Computed values

Within Vashishta (force field), α-cristobalite SiO2 (space group P41212) (+2.4% biaxial strain in the (001) plane) is found to have an E$_{strain}$ of 3.290 meV/atom and an average in-plane normal stress (+ tensile, − compressive) of 1.544 GPa. Within DFT (PBEsol), orthorhombic PdSn ((100) plane strained biaxially by +2%, remaining dimensions unchanged) (remark: doubtful) is found to have an E$_{strain}$ of 10.66 meV/atom. Within CHGNet 0.3.0 (machine-learned potential), MgFeO$_3$ (space group R$\bar{3}$, no. 148) ((0001) plane strained biaxially by +4.5%, remaining dimensions unchanged) is found to have an E$_{strain}$ of 35.51 meV/atom and an average in-plane normal stress (+ tensile, − compressive) of 12.40 GPa. CoAg (space group R$\bar{3}$m, no. 166) (+2.25% [0001] uniaxial strain, lateral dimensions fixed) was studied in MACE-MPA-0 (machine-learned potential), where its E$_{strain}$ equals 4.055 meV/atom and its uniaxial stress (+ tensile, − compressive) equals 3.848 GPa. Within non-SCC DFTB (tight binding), carborundum (space group Amm2, no. 38) ((001) plane strained biaxially by +1%) is found to have an E$_{strain}$ of 2.766 meV/atom and an average in-plane normal stress (+ tensile, − compressive) of 3.837 GPa. SrAl4O7 (space group C2/c) (-2.4% uniaxial strain along [100]) was studied in CHGNet 0.3.0 (machine-learned potential), where its E$_{strain}$ equals 2.361 meV/atom and its uniaxial stress (+ tensile, − compressive) equals -2.332 GPa. Within SevenNet-l3i5+D3(BJ) (machine-learned potential), cinnabar-type HgSe (space group P3221) (-1% biaxial strain in the (0001) plane) is found to have an E$_{strain}$ of 0.561 meV/atom and an average in-plane normal stress (+ tensile, − compressive) of -0.352 GPa. In$_8$Te$_3$Se$_3$S$_2$ (space group P3m1, no. 156) ([1$\bar{1}$00]–[0001] shear strain: +1.5%) was studied in PBE+D3(BJ), where its E$_{strain}$ equals 0.204 meV/atom and its τ equals 0.143 GPa. NaAuTe (space group P6$_3$/mmc, no. 194) (+1% [0001] uniaxial strain, lateral dimensions fixed) was studied in vdW-DF, where its E$_{strain}$ equals 0.329 meV/atom and its uniaxial stress (+ tensile, − compressive) equals 0.334 GPa. Within MACE-MPA-0 (machine-learned potential), Al$_4$P$_3$As (space group R3m, no. 160) ([1$\bar{1}$00]–[0001] shear strain: +6.75%) is found to have an E$_{strain}$ of 11.52 meV/atom and a τ of 2.565 GPa. Within SevenNet-0 (machine-learned potential), Pd$_2$GeSi (space group P4mm, no. 99) ([110]–[001] shear strain: +1.5%) is found to have an E$_{strain}$ of -0.489 meV/atom and a τ of -0.559 GPa. rubidium cadmium trifluoride (space group Pm$\bar{3}$m, no. 221) ((110) plane strained biaxially by -2.25%, remaining dimensions unchanged) was studied in RPBE, where its E$_{strain}$ equals 7.988 meV/atom and its average in-plane normal stress (+ tensile, − compressive) equals -2.672 GPa. In2BAlN4 (space group I-4) (-1% biaxial strain in the (001) plane) was studied in PBE+D4, where its E$_{strain}$ equals 1.737 meV/atom and its average in-plane normal stress (+ tensile, − compressive) equals -2.516 GPa. wurtzite magnesium telluride (space group P6$_3$mc, no. 186) ((0001) plane strained biaxially by -3%) was studied in MACE-MPA-0+D3(BJ) (machine-learned potential), where its E$_{strain}$ equals 14.47 meV/atom and its average in-plane normal stress (+ tensile, − compressive) equals -2.425 GPa. An isolated sheet of bismuth telluride chloride (uniaxial Δa/a$_0$ = +0.8%, with a the shortest lattice vector) was studied in SevenNet-0 (machine-learned potential), where its E$_{strain}$ equals 0.189 meV/atom and its uniaxial stress (tension positive) equals 0.139 N/m. Within DFT (PBE), InGaTe$_2$ (space group I222, no. 23) ((100) plane strained biaxially by +1%) is found to have an E$_{strain}$ of 0.522 meV/atom and an average in-plane normal stress (+ tensile, − compressive) of 0.381 GPa. A sheet of ZrAsBr (+2.4% uniaxial strain in its plane, at right angles to a shortest lattice vector, other dimensions held) was studied in DFT (PBEsol), where its E$_{strain}$ equals 3.528 meV/atom and its uniaxial stress (tension positive) equals 1.246 N/m. MgZnO$_2$ (space group P3m1, no. 156) ((11$\bar{2}$0) plane strained biaxially by +2%) was studied in DFT (PBEsol), where its E$_{strain}$ equals 5.119 meV/atom and its average in-plane normal stress (+ tensile, − compressive) equals 3.702 GPa. Within revTPSS, WO3 (space group Pm-3m) (+2% biaxial strain in the (110) plane) is found to have an E$_{strain}$ of 14.38 meV/atom and an average in-plane normal stress (+ tensile, − compressive) of 8.272 GPa. MgSnAs$_2$ (space group R3m, no. 160) (+1.5% [11$\bar{2}$0] uniaxial strain, lateral dimensions fixed) was studied in DFT (PBE), where its E$_{strain}$ equals 1.954 meV/atom and its uniaxial stress (+ tensile, − compressive) equals 1.126 GPa. An isolated sheet of tungsten disulphide (uniaxially strained in-plane by +3.2%, normal to a shortest lattice vector) was studied in GFN1-xTB (tight binding), where its E$_{strain}$ equals 9.867 meV/atom and its uniaxial stress (tension positive) equals 3.217 N/m. ZrTe5 (space group Cmcm) (+1% uniaxial strain along [100]) was studied in PET-OMat-S+D3(BJ) (machine-learned potential), where its E$_{strain}$ equals 0.470 meV/atom and its uniaxial stress (+ tensile, − compressive) equals 0.477 GPa. HfZr$_3$O$_8$ (space group Pmm2, no. 25) (+2% [010] uniaxial strain, lateral dimensions fixed) was studied in DFT (PBEsol), where its E$_{strain}$ equals 4.572 meV/atom and its uniaxial stress (+ tensile, − compressive) equals 7.080 GPa. Within SevenNet-l3i5 (machine-learned potential), rock-salt InAs (space group Fm-3m) (+0.8% biaxial strain in the (111) plane) is found to have an E$_{strain}$ of 0.652 meV/atom and an average in-plane normal stress (+ tensile, − compressive) of 0.542 GPa.